- CaGaGeH(11-20) surface (No. 156), 8.3 Å thin film: HSE06@PBE electron affinity (EA) 3.2 eV
- Bi2Te3 (R-3m), sheet, 1 layer: vdW-DF-cx electron affinity (EA) 4.4 eV [experiment: Bi2Te3 (R-3m): electron affinity 5.2 eV]